Crystal  Symmetry  Functional  Remark  Total energy with respect to the Pm configuration with 33% unlike-atom pairs [meV atom⁻¹]
monoclinic ordered Ga$_{0.25}$Al$_{0.75}$N  Cm  LDA  doubtful: it includes the strain energy of another functional's geometry  0.398
Sc5Al3N8  P2/m  MACE-MPA-0 (machine-learned potential)  -  -1.751